compound; space group; case; method; result; observed
Na2H4ScO4Cl; P4/nmm; -; HSE06; computed direct band gap 6.301 eV; -
wurtz-stannite Cu2CdSiS4; -; +1.5% equibiaxial strain in (010); revTPSS; computed direct band gap 1.019 eV; unstrained Cu2CdSiS4 (orthorhombic, Pmn21): band gap 2.45 eV
Li2Si3O7; Pbcm; uniaxially strained by +0.8% along [100]; HSE06; "computed direct band gap 7.228 eV; strain-induced change in total energy 0.215 meV per atom; uniaxial tensile stress (negative in compression) 0.714 GPa"; -
B6NP4As; P3m1; at 2.5 GPa; HSE06; computed direct band gap 1.109 eV; -